When Na2LaBiTe2S2 (space group P2/m) is calculated with MS2 (remark: doubtful: the cell and its end members may not have kept one structure), the Na2LaBiTe4–Na2LaBiS4 mixing energy (P2/m endmembers as reference) is 27.58 meV per atom.
We ran r2SCAN+SOC on Ba3La (space group Cmmm) (remark: doubtful) and found that its average electron speed at the Fermi level is 2.487 10⁵ m/s.
When Sc2CSb (space group P63/mmc) is calculated with HSE06, the formation energy per atom is -0.9 eV per atom.
When ordered GaP0.4As0.4Sb0.2 (space group I-4m2) (on the lattice of In5P2As2Sb) is calculated with r²SCAN, the mean nearest-neighbour (NN) spacing is 2.627 Å and the mean Ga-site bond distance (CN = 4) is 2.650 Å.